Calculated properties

ωB97M-V/SMD//B3LYP-D4 with no outer waters predicts that the aqueous conversion of [TiF2(OH)(H2O)3] (octahedral, doublet) to [TiF2(OH)(H2O)2] (trigonal bipyramidal, doublet) (balanced by liquid water) (remark: not checked against measurements) has a standard free energy change ΔG° at 25 °C of 10.8 kJ mol⁻¹. r2SCAN gives an O atom (bonded to 1 In and 2 Ga; 2.54 Å from the defect) at an O vacancy (charge +2; the missing O was bonded to 1 In, 2 Ga and 1 Zn; nearest metals In at 2.1 Å, Zn at 2.3 Å, Ga at 2.4 Å, Ga at 2.4 Å and In at 2.8 Å) in In-Ga-Zn oxide (amorphous, 1:3:2 metal atomic ratio) (remark: not checked against measurements; a learned potential made the glass; without the cell's charged background, about 0.2 eV higher per unit of positive charge; with the core hole its sign may differ) an initial-state O 1s core-level shift (CLS) from the mean O binding energy in the defect-free film of 0.19 eV and an initial-state contribution to the O 1s binding energy shift, referenced to the same atom with no defect present of 0.44 eV. r²SCAN on HSE06 geometries predicts that the N–Li complex (N_{O}–Li_{Mg}) in B1 magnesium oxide (charge 0, spin 1, about C2v symmetry, nucleus: N with 5 Mg at 2.19 to 2.25 Å and 1 Li at 2.28 Å, part of the defect and with the most spin) (remark: in a test radical the isotropic part was over 25% off the all-electron value) has a ¹⁴N Fermi contact hyperfine constant of 33.5 MHz and a ¹⁴N anisotropic hyperfine constant b (A∥ = a + 2b) of -18.5 MHz. DD-r²SCAN predicts that the vacancy–Ge complex (V_{N}–Ge_{Al}) in w-aluminum nitride (net magnetization 0 μB (q = +2), 1 μB (q = +1)) (remark: such barriers missed their lab check, and real ones can be far lower) has a non-radiative electron-capture barrier by Marcus theory, starting from charge state +2 of 1.05 eV and an Eb (Marcus), hole capture, q = +1 of 1.45 eV. r²SCAN ΔSCF predicts that Sn on Zn's site in zinc-blende ZnS [F-43m] (charge +2, atom: Zn with 4 S at 2.30 to 2.44 Å, 3.9 Å from the defect) (remark: such values missed their lab check, which had only other elements) has a Zn 2p BE shift vs. pristine crystal of 0.85 eV, a Zn 2p BE shift due to initial-state effects, relative to the perfect lattice of 0.87 eV and a core-hole screening component of the zinc 2p XPS chemical shift vs. the defect-free crystal of -0.02 eV. r2SCAN predicts that Ca-doped Cu Σ5 (310)[001] symmetric tilt grain boundary (fcc) (1 solute atom per 0.81 nm²) (remark: this method missed its lab check) has an E_seg at the most favorable segregation site, relative to a substitutional site in bulk Cu (negative if bound) of -2.08 eV. r²SCAN + T-matrix and Boltzmann transport predicts that Mo incorporated on the Si sublattice (Mo_{Si}) in 4H-silicon carbide [P63mc] (4H, Si(k) site, charge state +1, 1 unpaired electron, free-carrier scattering neglected, directionally averaged) (remark: this method missed its lab check on dopants that give free carriers; the defect's scattering is probably a little low; leaves out scattering by the defect's spin or reorientation; rough, as its electronic state depends on the k-points) has a defect concentration for a 10% reduction in lattice thermal conductivity at 300 K of 1.5e+18 cm⁻³ and a defect concentration for a 50% reduction in lattice thermal conductivity at 300 K of 4.2e+19 cm⁻³. r²SCAN+rVV10 predicts that the band of the Al-Si stretch of Si bonded to Al and three C (mixed with the motion of the slab's own bonds; 2 modes per cell) at the reacting site before the step SiMe3* → SiMe2* + Me* (earlier: SiMe3(NMe2) dissociates at its bond to NMe2) on bare Al(111) (1.1 nm² cell) (remark: such values missed their lab check in r2SCAN+rVV10) has a harmonic vibrational frequency of the band's lowest mode of 352 1/cm and a harmonic vibrational frequency of the band's highest mode of 380 1/cm. PBEsol ΔSCF on r²SCAN+rVV10 geometries gives a C atom (in C2H6In; bonded to 3 H and In; one of 2 alike) of the adsorbed product of the step O-H* + InMe3 → O-InMe2* + CH4 on (0001)-oriented hexagonal La2O3 with a hydroxylated surface carrying 10.0 OH sites per nm² (θ = 0.83 nm⁻²) (remark: its lab check passed, but had no case like this; one of several forms of this termination; the surface is metastable, as it has a lower form; the product may have lower forms; a little less sure, as it converged slowly) a C 1s core-level binding energy (CLBE, from the surface's pre-adsorption vacuum level, aligned to one measured peak) of 288.05 eV. r²SCAN+rVV10 gives Br/GaAs(110) with 1.5 Br atoms nm⁻² adsorbed on the originally clean surface (1.35 nm² surface cell) an average Bader charge, before surface modification, on surface Ga atoms that receive 1 added Br of 0.68 e, a q_Ga from Bader analysis, averaged over surface Ga with 1 bonded added Br, after modification of 0.91 e, a starting mean length of the surviving Ga–As back bonds at surface Ga to which 1 added Br will be bonded of 2.416 Å and a final mean length of surviving Ga–As back bonds at surface Ga coordinated by 1 added Br of 2.478 Å. HSE06 on r²SCAN+rVV10 geometries predicts that wurtzite Al0.75Sc0.25N alloyed with Mg and Si at 8.33% and 8.33% of the cation sites, respectively (unstressed, one Al28Sc12Si4Mg4N48 SQS, +P to −P along the lowest unconstrained path located, 48 f.u. switched) (remark: not checked against measurements) has a ferroelectric switching barrier of 65.8 meV per formula unit. DD-r²SCAN predicts that Ge incorporated on the Zn sublattice (Ge_{Zn}) in zinc-blende ZnSe [F-43m] (net magnetization 0 μB (q = +2), 1 μB (q = +1)) (remark: such values missed their lab check) has a Franck–Condon energy EFC in final charge state +2, from the ground-state geometry of initial charge state +1 of 0.58 eV, a Huang–Rhys factor in charge state +2, starting from the geometry of charge state +1 of 26, a ħω_eff, charge state q = +2, along the +2/+1 configuration coordinate of 22 meV, a Franck–Condon energy EFC in final charge state +1, from the ground-state geometry of initial charge state +2 of 0.62 eV, a Huang–Rhys factor in charge state +1, starting from the geometry of charge state +2 of 30 and a ħω_eff, charge state q = +1, along the +2/+1 configuration coordinate of 20 meV.